Simulation summary

Within DFT-r2SCAN, Sc3Fe4P4 (Immm, no. 71) is found to have a plasma energy of 2.36 eV, an rms band velocity at the Fermi level of 2.30 ×10⁵ m/s, a ρ·λ of 21.8 ×10⁻¹⁶ Ω m², a minimum plasma frequency of 2.12 eV, a highest plasma frequency ω_p in any direction of 2.55 eV and a product of bulk resistivity and mean free path (ρ_0λ) along the optimal axis of 18.5 ×10⁻¹⁶ Ω m².
Sr2PdPt (Fm-3m, no. 225) was studied in DFT-r2SCAN, where its plasma energy equals 2.00 eV, its rms band velocity at the Fermi level equals 5.98 ×10⁵ m/s and its ρ·λ equals 79.3 ×10⁻¹⁶ Ω m².
BiSc2MoO8 (Cmmm, no. 65) was studied in DFT-r2SCAN, where its plasma energy equals 2.76 eV, its rms band velocity at the Fermi level equals 4.94 ×10⁵ m/s, its ρ·λ equals 36.4 ×10⁻¹⁶ Ω m², its minimum plasma frequency equals 0.12 eV, its highest plasma frequency ω_p in any direction equals 3.99 eV and its product of bulk resistivity and mean free path (ρ_0λ) along the optimal axis equals 19.0 ×10⁻¹⁶ Ω m².
Within DFT-r2SCAN, ThFe2Al10 (Cmcm, no. 63) is found to have a plasma energy of 2.04 eV, an rms band velocity at the Fermi level of 3.47 ×10⁵ m/s, a ρ·λ of 44.3 ×10⁻¹⁶ Ω m², a minimum plasma frequency of 1.77 eV, a highest plasma frequency ω_p in any direction of 2.20 eV and a product of bulk resistivity and mean free path (ρ_0λ) along the optimal axis of 36.9 ×10⁻¹⁶ Ω m².